At the PBE0-D3(BJ)/SMD//B3LYP-D4 level, Si–O bond cleavage in the silicon oxynitride cluster model Si(NH₂)₂(OH)-OSiH₃ by HF together with H₃O⁺ in aqueous solution (3 additional explicit water molecules, 1 M preassociated etchant, associative pathway) (remark: this method missed its lab check) shows a Gibbs energy of the third intermediate relative to the separated reactants (adduct, 25 °C) of -101.1 kJ/mol, a Gibbs energy of the fourth intermediate relative to the separated reactants (adduct, 25 °C) of -75.5 kJ/mol, a Gibbs energy of the fifth intermediate relative to the separated reactants (adduct, 25 °C) of -77.3 kJ/mol, a Gibbs energy of the sixth transition state relative to the separated reactants (Si-O breaks, 25 °C) of -64.3 kJ/mol and a Gibbs energy of the product complex relative to the separated reactants (25 °C) of -97.9 kJ/mol.
According to ωB97M-V/SMD//B3LYP-D4, the aqueous cleavage of the Y-O bond of YCl2(H2O)-OY(OH)2(H2O) (a cluster model of Y2O3) by HF2⁻ (3 further explicit waters, etchant at 1 mol/L, a path on which the metal first binds the new group) (remark: this method missed its lab check; includes the metal's uptake of water; the metal may hold too few waters; forms with a further bridge, which can be much lower, were left out) has a Gibbs energy of the third intermediate relative to the separated reactants (with the bond whole and a new group other than water on the metal, 25 °C) of -135.5 kJ/mol, a Gibbs energy of the fourth transition state relative to the separated reactants (Y-O breaks, 25 °C) of -120.6 kJ/mol and a Gibbs energy of the product complex relative to the separated reactants (25 °C) of -126.2 kJ/mol.
At the PBE0-D3(BJ)/SMD//B3LYP-D4 level, the aqueous cleavage of the Si-O bond of Si(OSiH3)2F-OSiH3 (a cluster model of SiO2) by F⁻ with NH4⁺ (3 further explicit waters, etchant at 1 mol/L, its parts already together, associative path) (remark: this method missed its lab check) shows a Gibbs energy of the third intermediate relative to the separated reactants (adduct, 25 °C) of 64.1 kJ/mol, a Gibbs energy of the fourth intermediate relative to the separated reactants (adduct, 25 °C) of 62.1 kJ/mol, a Gibbs energy of the fourth transition state relative to the separated reactants (Si-O breaks, 25 °C) of 69.3 kJ/mol and a Gibbs energy of the product complex relative to the separated reactants (25 °C) of 23.5 kJ/mol.
According to ωB97M-V/C-PCM//B3LYP-D4, the cleavage of the Si–N bond of the silicon nitride cluster model SiF₃-N(SiH₃)₂ by HCl in aqueous solution (3 additional explicit water molecules, 1 M preassociated etchant, associative pathway) (remark: this method missed its lab check) has a Gibbs energy of the third intermediate relative to the separated reactants (adduct, 25 °C) of 20.9 kJ/mol, a Gibbs energy of the fourth transition state relative to the separated reactants (Si-Cl forms and H transfer, 25 °C) of 58.7 kJ/mol, a Gibbs energy of the fourth intermediate relative to the separated reactants (adduct, 25 °C) of 42.2 kJ/mol, a Gibbs energy of the fifth transition state relative to the separated reactants (Si-N breaks, 25 °C) of 56.1 kJ/mol and a Gibbs energy of the product complex relative to the separated reactants (25 °C) of 2.5 kJ/mol.
At the PBE0-D3(BJ)/SMD//B3LYP-D4 level, the aqueous cleavage of the Si-O bond of SiF2-O in the ring SiF2O(SiH2O)3 (a cluster model of SiO2) by acid hydrolysis with H3O⁺ (plus 3 explicit H2O, etchant conc. 1 M, proceeding associatively) (remark: this method missed its lab check; probably too high, as the hydronium must stay beside the bond) shows a Gibbs energy of the third intermediate relative to the separated reactants (adduct, 25 °C) of 76.2 kJ/mol and a Gibbs energy of the product complex relative to the separated reactants (25 °C) of 48.6 kJ/mol.
According to ωB97M-V/C-PCM//B3LYP-D4, the aqueous cleavage of the Si-N bond of SiF3-NHSi(OH)3 (a cluster model of silicon nitride) by OH⁻ (3 further explicit waters, etchant at 1 mol/L, associative path) (remark: this method missed its lab check) has a Gibbs energy of the third intermediate relative to the separated reactants (adduct, 25 °C) of -87.2 kJ/mol, a Gibbs energy of the fourth transition state relative to the separated reactants (Si-N breaks, 25 °C) of -79.1 kJ/mol and a Gibbs energy of the product complex relative to the separated reactants (25 °C) of -116.3 kJ/mol.
At the ωB97M-V/C-PCM//B3LYP-D4 level, the aqueous cleavage of the Si-N bond of Si(NH2)3-NHCH3 (a cluster model of SiCN) by HF with H3O⁺ (3 further explicit waters, etchant at 1 mol/L, its parts already together, associative path) (remark: this method missed its lab check) shows a Gibbs energy of the third intermediate relative to the separated reactants (adduct, 25 °C) of -129.1 kJ/mol, a Gibbs energy of the fourth transition state relative to the separated reactants (Si-F forms, 25 °C) of -93.0 kJ/mol, a Gibbs energy of the fourth intermediate relative to the separated reactants (adduct, 25 °C) of -172.5 kJ/mol, a Gibbs energy of the fifth transition state relative to the separated reactants (Si-N breaks, 25 °C) of -134.4 kJ/mol and a Gibbs energy of the product complex relative to the separated reactants (25 °C) of -217.2 kJ/mol.
According to ωB97M-V/SMD//B3LYP-D4, hydrolytic scission, facilitated by aqueous H₃PO₄, of the silicon–nitrogen bond in SiH(NH₂)₂-NHSiH₃ (a cluster representing hydrogen-rich nitride or polysilazane) (plus 3 explicit H2O, etchant conc. 1 M, proceeding associatively) (remark: this method missed its lab check) has a Gibbs energy of the third intermediate relative to the separated reactants (adduct, 25 °C) of -35.2 kJ/mol, a Gibbs energy of the fourth intermediate relative to the separated reactants (adduct, 25 °C) of -49.2 kJ/mol, a Gibbs energy of the fifth transition state relative to the separated reactants (Si-O breaks, 25 °C) of -31.0 kJ/mol, a Gibbs energy of the fifth intermediate relative to the separated reactants (adduct, 25 °C) of -59.8 kJ/mol, a Gibbs energy of the sixth intermediate relative to the separated reactants (adduct, 25 °C) of -15.4 kJ/mol and a Gibbs energy of the seventh intermediate relative to the separated reactants (adduct, 25 °C) of -41.3 kJ/mol.
At the ωB97M-V/SMD//B3LYP-D4 level, Ge–Sn bond cleavage in Ge(OH)₃-SnH₃ (a cluster model of GeSn) by F⁻ in aqueous solution (plus 3 explicit H2O, etchant conc. 1 M, proceeding associatively) (remark: this method missed its lab check) shows a Gibbs energy of the third intermediate relative to the separated reactants (with the bond broken and a new group on the center, 25 °C) of 80.8 kJ/mol, a Gibbs energy of the fourth transition state relative to the separated reactants (H transfer, 25 °C) of 108.1 kJ/mol and a Gibbs energy of the product complex relative to the separated reactants (25 °C) of 28.6 kJ/mol.
At the PBE0-D3(BJ)/SMD//B3LYP-D4 level, the aqueous cleavage of the Si-N bond of Si(NH2)2F-NHSiH3 (a cluster model of silicon nitride) by HF2⁻ (2 further explicit waters, etchant at 1 mol/L, associative path) (remark: this method missed its lab check) shows a Gibbs energy of the third intermediate relative to the separated reactants (adduct, 25 °C) of -9.4 kJ/mol, a Gibbs energy of the fourth intermediate relative to the separated reactants (adduct, 25 °C) of 16.4 kJ/mol, a Gibbs energy of the fifth transition state relative to the separated reactants (H transfer, 25 °C) of 23.4 kJ/mol, a Gibbs energy of the fifth intermediate relative to the separated reactants (adduct, 25 °C) of 24.7 kJ/mol, a Gibbs energy of the sixth transition state relative to the separated reactants (Si-N breaks, 25 °C) of 26.8 kJ/mol and a Gibbs energy of the product complex relative to the separated reactants (25 °C) of -43.3 kJ/mol.
At the ωB97M-V/C-PCM//B3LYP-D4 level, aqueous-phase acidic hydrolysis of the silicon–nitrogen bond by H₃O⁺ in silicon nitride modeled as the Si(NH₂)₂F-NHSiH₃ cluster (plus 2 explicit H2O, etchant conc. 1 M, proceeding associatively) (remark: this method missed its lab check) shows a Gibbs energy of the third intermediate relative to the separated reactants (adduct, 25 °C) of -70.4 kJ/mol, a Gibbs energy of the fourth transition state relative to the separated reactants (2 H transfers, 25 °C) of -42.1 kJ/mol, a Gibbs energy of the fourth intermediate relative to the separated reactants (adduct, 25 °C) of -114.3 kJ/mol, a Gibbs energy of the fifth transition state relative to the separated reactants (Si-N breaks, 25 °C) of -97.4 kJ/mol and a Gibbs energy of the product complex relative to the separated reactants (25 °C) of -125.7 kJ/mol.
At the r2SCAN-D4/SMD//B3LYP-D4 level, the SiF₃-OAs(OH)₂ + OH⁻ reaction in water (Si–O cleavage, cluster model of arsenic-doped oxide) (plus 3 explicit H2O, etchant conc. 1 M, proceeding associatively) (remark: this method missed its lab check) shows a Gibbs energy of the third intermediate relative to the separated reactants (adduct, 25 °C) of -37.0 kJ/mol, a Gibbs energy of the fourth intermediate relative to the separated reactants (adduct, 25 °C) of -19.3 kJ/mol and a Gibbs energy of the product complex relative to the separated reactants (25 °C) of -69.4 kJ/mol.
According to LC-ωPBE-D3(BJ)/SMD//B3LYP-D4, the aqueous cleavage of the Al-O bond of Al(OH)2(H2O)-OSi(OH)3 (a cluster model of a silicate of Al) by HF2⁻ with NH4⁺ (3 additional explicit water molecules, 1 M preassociated etchant, incoming ligand binds to the metal first) (remark: this method missed its lab check; includes the metal's uptake of water; the metal may hold too few waters; forms with a further bridge, which can be much lower, were left out) has a Gibbs energy of the third intermediate relative to the separated reactants (with the bond whole and a new group other than water on the metal, 25 °C) of -39.8 kJ/mol and a Gibbs energy of the product complex relative to the separated reactants (25 °C) of -51.9 kJ/mol.
According to r2SCAN-D4/SMD//B3LYP-D4, the aqueous reaction Si(OH)₃-NH₂ + F⁻ (Si–N cleavage, SiN_x cluster model) (plus 3 explicit H2O, etchant conc. 1 M, proceeding associatively) (remark: this method missed its lab check) has a Gibbs energy of the third intermediate relative to the separated reactants (adduct, 25 °C) of -0.3 kJ/mol, a Gibbs energy of the fourth transition state relative to the separated reactants (Si-N breaks, 25 °C) of 8.6 kJ/mol and a Gibbs energy of the product complex relative to the separated reactants (25 °C) of -32.2 kJ/mol.
At the r2SCAN-D4/SMD//B3LYP-D4 level, the aqueous cleavage of the Si-N bond of Si(NH2)2F-NHSiH3 (a cluster model of silicon nitride) by HCl (3 further explicit waters, etchant at 1 mol/L, its parts already together, associative path) (remark: this method missed its lab check) shows a Gibbs energy of the third intermediate relative to the separated reactants (adduct, 25 °C) of -61.7 kJ/mol, a Gibbs energy of the fourth transition state relative to the separated reactants (Si-Cl forms, 25 °C) of 12.3 kJ/mol, a Gibbs energy of the fourth intermediate relative to the separated reactants (adduct, 25 °C) of -7.4 kJ/mol, a Gibbs energy of the fifth transition state relative to the separated reactants (Si-N breaks, 25 °C) of 13.3 kJ/mol and a Gibbs energy of the product complex relative to the separated reactants (25 °C) of -35.0 kJ/mol.
According to r2SCAN-D4/SMD//B3LYP-D4, the H₂SO₄-facilitated splitting of the Si–N linkage of Si(NHSiH₃)₂(OH)-NHSiH₃ (a molecular model of silicon nitride) by water in aqueous media (3 additional explicit water molecules, 1 M preassociated etchant, associative pathway) (remark: this method missed its lab check) has a Gibbs energy of the third intermediate relative to the separated reactants (adduct, 25 °C) of -5.0 kJ/mol, a Gibbs energy of the fourth transition state relative to the separated reactants (Si-N breaks, 25 °C) of 4.8 kJ/mol and a Gibbs energy of the product complex relative to the separated reactants (25 °C) of -45.5 kJ/mol.
At the PBE0-D3(BJ)/SMD//B3LYP-D4 level, the aqueous cleavage of the Si-N bond of Si(OSiH3)2(NH2)-NHSiH3 (a cluster model of silicon oxynitride) by water (helped by H3PO4) (3 further explicit waters, etchant at 1 mol/L, associative path) (remark: this method missed its lab check) shows a Gibbs energy of the third intermediate relative to the separated reactants (adduct, 25 °C) of -17.0 kJ/mol, a Gibbs energy of the fourth transition state relative to the separated reactants (2 H transfers, 25 °C) of -15.3 kJ/mol, a Gibbs energy of the fourth intermediate relative to the separated reactants (adduct, 25 °C) of -22.8 kJ/mol, a Gibbs energy of the fifth transition state relative to the separated reactants (Si-O breaks, 25 °C) of 6.6 kJ/mol, a Gibbs energy of the fifth intermediate relative to the separated reactants (adduct, 25 °C) of -22.2 kJ/mol and a Gibbs energy of the sixth transition state relative to the separated reactants (Si-N breaks, 25 °C) of 1.0 kJ/mol.
According to PBE0-D3(BJ)/SMD//B3LYP-D4, H₂O₂-mediated Ge–O bond scission in the GeO₂ model cluster Ge(OH)F₂-OGe(OH)₃ in water without cleavage of the etchant's O–O bond (plus 3 explicit H2O, etchant conc. 1 M, proceeding associatively) (remark: this method missed its lab check) has a Gibbs energy of the third intermediate relative to the separated reactants (adduct, 25 °C) of 18.1 kJ/mol, a Gibbs energy of the fourth transition state relative to the separated reactants (H transfer, 25 °C) of 23.8 kJ/mol, a Gibbs energy of the fourth intermediate relative to the separated reactants (adduct, 25 °C) of 20.3 kJ/mol, a Gibbs energy of the fifth transition state relative to the separated reactants (Ge-O breaks, 25 °C) of 32.0 kJ/mol and a Gibbs energy of the product complex relative to the separated reactants (25 °C) of 15.3 kJ/mol.
According to DLPNO-CCSD(T)/CBS//B3LYP-D4 plus ωB97M-V/SMD solvation, H₃O⁺-assisted cleavage of the Si–O bond by HF in water for the SiF₃-OSi(OH)₃ cluster model of SiO₂ (3 additional explicit water molecules, 1 M preassociated etchant, associative pathway) (remark: this method missed its lab check) has a Gibbs energy of the third intermediate relative to the separated reactants (adduct, 25 °C) of 29.8 kJ/mol, a Gibbs energy of the fourth transition state relative to the separated reactants (Si-O breaks, 25 °C) of 43.6 kJ/mol and a Gibbs energy of the product complex relative to the separated reactants (25 °C) of 34.1 kJ/mol.
At the PBE0-D3(BJ)/SMD//B3LYP-D4 level, the aqueous cleavage of the Si-N bond of Si(NH2)2F-NH2 (a cluster model of silicon nitride) by H3PO4 (3 further explicit waters, etchant at 1 mol/L, associative path) (remark: this method missed its lab check) shows a Gibbs energy of the third intermediate relative to the separated reactants (adduct, 25 °C) of -54.5 kJ/mol, a Gibbs energy of the fourth intermediate relative to the separated reactants (adduct, 25 °C) of -80.9 kJ/mol, a Gibbs energy of the fifth transition state relative to the separated reactants (3 H transfers, 25 °C) of -78.9 kJ/mol, a Gibbs energy of the fifth intermediate relative to the separated reactants (adduct, 25 °C) of -123.0 kJ/mol, a Gibbs energy of the sixth transition state relative to the separated reactants (Si-N breaks, 25 °C) of -77.2 kJ/mol and a Gibbs energy of the product complex relative to the separated reactants (25 °C) of -119.5 kJ/mol.
According to ωB97M-V/SMD//B3LYP-D4, H₂O₂-mediated Ge–O bond scission in the GeO₂ model cluster GeCl₃-OGeH₃ in water without cleavage of the etchant's O–O bond (plus 3 explicit H2O, etchant conc. 1 M, proceeding associatively) (remark: this method missed its lab check) has a Gibbs energy of the third intermediate relative to the separated reactants (adduct, 25 °C) of 36.8 kJ/mol, a Gibbs energy of the fourth transition state relative to the separated reactants (Ge-O forms, 25 °C) of 42.5 kJ/mol, a Gibbs energy of the fourth intermediate relative to the separated reactants (adduct, 25 °C) of 33.8 kJ/mol, a Gibbs energy of the fifth intermediate relative to the separated reactants (adduct, 25 °C) of 53.1 kJ/mol, a Gibbs energy of the sixth intermediate relative to the separated reactants (adduct, 25 °C) of 30.8 kJ/mol and a Gibbs energy of the seventh transition state relative to the separated reactants (Ge-O breaks, 25 °C) of 60.0 kJ/mol.
At the LC-ωPBE-D3(BJ)/SMD//B3LYP-D4 level, the Si-N cleavage reaction in silicon nitride wet etching by aqueous H₂F₃⁻ (model cluster SiF₃-NHSiH₃) (plus 3 explicit H2O, etchant conc. 1 M, proceeding associatively) (remark: this method missed its lab check) shows a Gibbs energy of the third intermediate relative to the separated reactants (adduct, 25 °C) of -60.5 kJ/mol, a Gibbs energy of the fourth transition state relative to the separated reactants (H transfer, 25 °C) of -47.8 kJ/mol, a Gibbs energy of the fourth intermediate relative to the separated reactants (adduct, 25 °C) of -49.8 kJ/mol, a Gibbs energy of the fifth transition state relative to the separated reactants (Si-N breaks, 25 °C) of -17.5 kJ/mol and a Gibbs energy of the product complex relative to the separated reactants (25 °C) of -57.3 kJ/mol.
At the ωB97M-V/SMD//B3LYP-D4 level, the aqueous reaction Si(NHSiH₃)₂(OH)-NHSiH₃ + HF + H₃PO₄ (Si–N cleavage, silicon nitride cluster model) (3 additional explicit water molecules, 1 M preassociated etchant, associative pathway) (remark: this method missed its lab check) shows a Gibbs energy of the third intermediate relative to the separated reactants (adduct, 25 °C) of -34.3 kJ/mol, a Gibbs energy of the fourth intermediate relative to the separated reactants (adduct, 25 °C) of -20.8 kJ/mol, a Gibbs energy of the fourth transition state relative to the separated reactants (Si-O breaks, 25 °C) of 24.2 kJ/mol, a Gibbs energy of the fifth intermediate relative to the separated reactants (adduct, 25 °C) of -8.8 kJ/mol, a Gibbs energy of the sixth intermediate relative to the separated reactants (adduct, 25 °C) of -12.1 kJ/mol and a Gibbs energy of the fifth transition state relative to the separated reactants (Si-N breaks, 25 °C) of 3.7 kJ/mol.
At the ωB97M-V/C-PCM//B3LYP-D4 level, the cleavage of the Si–N bond of the silicon nitride cluster model Si(NH₂)₂F-NHSiH₃ by HF in aqueous solution (plus 4 explicit H2O, etchant conc. 1 M, proceeding associatively) (remark: this method missed its lab check) shows a Gibbs energy of the third intermediate relative to the separated reactants (adduct, 25 °C) of -73.7 kJ/mol, a Gibbs energy of the fourth intermediate relative to the separated reactants (adduct, 25 °C) of -26.0 kJ/mol, a Gibbs energy of the fifth intermediate relative to the separated reactants (adduct, 25 °C) of -25.3 kJ/mol, a Gibbs energy of the sixth transition state relative to the separated reactants (Si-N breaks, 25 °C) of -20.1 kJ/mol and a Gibbs energy of the product complex relative to the separated reactants (25 °C) of -67.7 kJ/mol.
According to PBE0-D3(BJ)/SMD//B3LYP-D4, the splitting of the Si–O linkage of Si(NHSiH₃)₂(OH)-OSiH₃ (a molecular model of silicon oxynitride) by a molecule of H₃PO₄ in aqueous media (plus 3 explicit H2O, etchant conc. 1 M, proceeding associatively) (remark: this method missed its lab check) has a Gibbs energy of the third intermediate relative to the separated reactants (adduct, 25 °C) of 22.8 kJ/mol, a Gibbs energy of the fourth transition state relative to the separated reactants (2 H transfers, 25 °C) of 29.2 kJ/mol, a Gibbs energy of the fourth intermediate relative to the separated reactants (adduct, 25 °C) of 11.6 kJ/mol, a Gibbs energy of the fifth transition state relative to the separated reactants (Si-O breaks and H transfer, 25 °C) of 63.9 kJ/mol and a Gibbs energy of the product complex relative to the separated reactants (25 °C) of 25.2 kJ/mol.
At the ωB97M-V/SMD//B3LYP-D4 level, the NH₃-facilitated splitting of the Si–N linkage of Si(NHSiH₃)₂(OH)-NHSiH₃ (a molecular model of silicon nitride) by water in aqueous media (plus 3 explicit H2O, etchant conc. 1 M, proceeding associatively) (remark: this method missed its lab check) shows a Gibbs energy of the third intermediate relative to the separated reactants (adduct, 25 °C) of 37.8 kJ/mol and a Gibbs energy of the product complex relative to the separated reactants (25 °C) of -10.2 kJ/mol.
According to ωB97M-V/SMD//B3LYP-D4, Ge–Si bond cleavage in Ge(SiH₃)F₂-SiH₃ (a cluster model of SiGe) by HF₂⁻ in aqueous solution (plus 3 explicit H2O, etchant conc. 1 M, proceeding associatively) (remark: this method missed its lab check) has a Gibbs energy of the third intermediate relative to the separated reactants (adduct, 25 °C) of 68.5 kJ/mol, a Gibbs energy of the fourth transition state relative to the separated reactants (Ge-Si breaks, 25 °C) of 141.3 kJ/mol, a Gibbs energy of the fourth intermediate relative to the separated reactants (with the bond broken and a new group on the center, 25 °C) of 129.7 kJ/mol and a Gibbs energy of the product complex relative to the separated reactants (25 °C) of -35.8 kJ/mol.
At the LC-ωPBE-D3(BJ)/SMD//B3LYP-D4 level, the splitting of the Si–N linkage of Si(NH₂)₂(OH)-NHSiH₃ (a molecular model of silicon nitride) by a pair of HF molecules in aqueous media (3 additional explicit water molecules, 1 M preassociated etchant, associative pathway) (remark: this method missed its lab check) shows a Gibbs energy of the third intermediate relative to the separated reactants (adduct, 25 °C) of -104.2 kJ/mol, a Gibbs energy of the fourth intermediate relative to the separated reactants (adduct, 25 °C) of -65.5 kJ/mol, a Gibbs energy of the fifth transition state relative to the separated reactants (H transfer, 25 °C) of -60.5 kJ/mol, a Gibbs energy of the fifth intermediate relative to the separated reactants (adduct, 25 °C) of -63.8 kJ/mol, a Gibbs energy of the sixth transition state relative to the separated reactants (Si-N breaks, 25 °C) of -49.9 kJ/mol and a Gibbs energy of the product complex relative to the separated reactants (25 °C) of -129.1 kJ/mol.
According to ωB97M-V/C-PCM//B3LYP-D4, the reaction of Hf(OH)₃-NH₂ (a model cluster for the oxidized hafnium nitride surface) with H₂O₂ in water that breaks the Hf–N bond without O–O cleavage (3 additional explicit water molecules, 1 M etchant, pathway in which the metal first binds the incoming group) (remark: this method missed its lab check; includes the metal's uptake of water; the metal may hold too few waters) has a Gibbs energy of the third intermediate relative to the separated reactants (with the bond whole and a new group other than water on the metal, 25 °C) of -171.7 kJ/mol, a Gibbs energy of the fourth transition state relative to the separated reactants (Hf-N breaks, 25 °C) of -118.7 kJ/mol and a Gibbs energy of the product complex relative to the separated reactants (25 °C) of -158.2 kJ/mol.
At the ωB97M-V/SMD//B3LYP-D4 level, the aqueous reaction Si(NH₂)₃-NHSiH₃ + HF + HCl (Si–N cleavage, silicon nitride cluster model) (3 additional explicit water molecules, 1 M preassociated etchant, associative pathway) (remark: this method missed its lab check) shows a Gibbs energy of the third intermediate relative to the separated reactants (adduct, 25 °C) of -156.7 kJ/mol, a Gibbs energy of the fourth transition state relative to the separated reactants (H transfer, 25 °C) of -114.0 kJ/mol, a Gibbs energy of the fourth intermediate relative to the separated reactants (adduct, 25 °C) of -116.3 kJ/mol, a Gibbs energy of the fifth transition state relative to the separated reactants (H transfer, 25 °C) of -114.3 kJ/mol, a Gibbs energy of the fifth intermediate relative to the separated reactants (adduct, 25 °C) of -129.3 kJ/mol and a Gibbs energy of the sixth transition state relative to the separated reactants (Si-N breaks, 25 °C) of -102.3 kJ/mol.
At the ωB97M-V/SMD//B3LYP-D4 level, the cleavage of the Si–N bond of the silicon nitride cluster model Si(NH₂)F₂-NHSiH₃ by HF in aqueous solution (plus 3 explicit H2O, etchant conc. 1 M, proceeding associatively) (remark: this method missed its lab check) shows a Gibbs energy of the third intermediate relative to the separated reactants (adduct, 25 °C) of -81.4 kJ/mol, a Gibbs energy of the fourth transition state relative to the separated reactants (Si-N breaks, 25 °C) of -52.0 kJ/mol and a Gibbs energy of the product complex relative to the separated reactants (25 °C) of -73.0 kJ/mol.
According to ωB97M-V/C-PCM//B3LYP-D4, aqueous-phase acidic hydrolysis of the silicon–nitrogen bond by H₃O⁺ in silicon nitride modeled as the Si(NH₂)₂(OH)-NHSiH₃ cluster (plus 3 explicit H2O, etchant conc. 1 M, proceeding associatively) (remark: this method missed its lab check) has a Gibbs energy of the third intermediate relative to the separated reactants (adduct, 25 °C) of -28.8 kJ/mol, a Gibbs energy of the fourth transition state relative to the separated reactants (2 H transfers, 25 °C) of -9.1 kJ/mol, a Gibbs energy of the fourth intermediate relative to the separated reactants (adduct, 25 °C) of -78.1 kJ/mol, a Gibbs energy of the fifth transition state relative to the separated reactants (Si-N breaks, 25 °C) of -51.3 kJ/mol and a Gibbs energy of the product complex relative to the separated reactants (25 °C) of -106.3 kJ/mol.